SiO2(101) (α-cristobalite, 4.9 single silanols/nm²), band of the bend of OH bonded to Si (mixed with the Si-O stretch of OH bonded to Si; the lower in wavenumber of 2 such; 3 modes per cell) at the reacting site after the step O-H* + Hf(OMe)4 → O-Hf(OMe)3* + MeOH, 1.6 nm² cell by rev-vdW-DF2 (remark: not checked against measurements; the product may have lower forms) → absolute IR intensity A per cell (E-field perpendicular to the surface) 150 km/mol
bare (111)-oriented platinum surface, ordered monolayer of the carboxylic acid C13H23F3O2 (R-COOH → RCOO* + ½ H2, R = 12,12,12-trifluorododecyl), 5 molecules per nm², 1 per cell by r2SCAN+rVV10 on rev-vdW-DF2 geometries (remark: not checked against measurements) → energy change per molecule on reaction of the gas with the uncoated surface (negative if energy is released) -1.37 eV, work function of the bare surface 5.84 eV
aqueous cleavage of the Si-O bond of Si(CH2CH2CF3)(OH)2-OSiH3 (a cluster model of a low-k film or a silane's monolayer) by HF, 3 further explicit waters, etchant at 1 mol/L, associative path by ωB97M-V/SMD//B3LYP-D4 (remark: this method missed its lab check; the change with temperature is unreliable) → largest free energy barrier at 80 °C measured from the reactants or any preceding minimum 73.0 kJ/mol, log10(k_Eyring/s⁻¹) per bond at 80 °C with 1 mol/L etchant 2.1
Ir deposition on the (211) face of Ir via thermal ALD half-cycles of Ir(acac)3 and O3, doses: 10 Pa for 2 s then 100 Pa for 10 s, with 5 s purges, acac: acetylacetonate by a mean-field microkinetic model on rev-vdW-DF2 (worse than guessing on published processes) (remark: this model missed its lab check; every site acts as a step edge in the model; the model has no sink for the precursor's carbon, so any that stays limits growth; crowding rests on a rough rule; saturation is unsure, as dense layers rebuild the surface; rests on which adsorbates are assumed to crowd each other; the precursor may go on decomposing, so the real window may end far lower; the film may be impure) → low-temperature edge of the ALD window for temperatures scanned from 50 to 400 °C 200 °C
silicon dangling bond back-bonded to three N atoms with an F atom added, near the interface of Si3N4 on the polar faces of Al0.25Ga0.75N, 1.0 Å into the amorphous Si3N4 from interface 2, the N face, (000-1), of Al0.25Ga0.75N against Si3N4 by HSE06 (remark: one site in one model; the site was built around H, so may be tight; a lower structure may be missing; not checked against measurements) → Eb (>0 bound) vs. interstitial F at 4.7 Å in a-Si3N4, EF = E_VBM(Al0.25Ga0.75N) 3.65 eV, Eb (>0 bound) vs. interstitial F at 4.7 Å in a-Si3N4, EF at mid-gap of Al0.25Ga0.75N 2.54 eV, binding energy of F relative to an interstitial F 4.7 Å into the amorphous Si3N4, EF at the conduction-band minimum of Al0.25Ga0.75N (positive = bound) 1.77 eV
amorphous In-Ga oxide (In:Ga = 2:1), In atom (bonded to 5 O; to 6 O without the defect; 2.58 Å from the defect) at an O vacancy holding one H (charge -1; as H on metal; the missing O was bonded to 4 In; nearest metals In at 2.0 Å, In at 2.2 Å, In at 2.4 Å, In at 2.6 Å and Ga at 3.4 Å) by LAK on r2SCAN geometries (remark: such values missed their lab check, which had only other elements; a learned potential made the glass; it may ionize in a larger cell; metals trap two of the electrons, and in HSE06 such forms are almost never as stable as charge +1; includes a lasting rearrangement of the glass) → indium-115 quadrupolar coupling C_Q 331 MHz
atomic N on the (110) facet of NiAl terminated by both Al and Ni, precovered with 7.5 Al(CH3) per square nanometre, 0.94 nm² cell by rev-vdW-DF2 (remark: this method missed its lab check on clean surfaces) → formation energy (reference species: NH3(g), H2(g)) 1.18 eV, adsorption energy difference from the bare surface (positive if weaker) 0.75 eV
diamond-cubic Ge in Fd-3m, As on Ge's site next to a vacancy of Ge, at the measured lattice, charge 0, spin 1/2, about Cs symmetry, nucleus: Ge with 4 Ge at 2.44 to 2.47 Å, 4.19 Å from the atom with the most spin, mean of 2 alike by r2SCAN on HSE06 geometries (remark: probably depends on the cell's size; sensitive to the k-mesh; rough, as it's sensitive to the k-mesh; the isotropic part lacks core polarization) → ⁷³Ge isotropic HF parameter a -7.25 MHz, ⁷³Ge dipolar hyperfine constant T (A∥ = a_iso + 2T) -2.40 MHz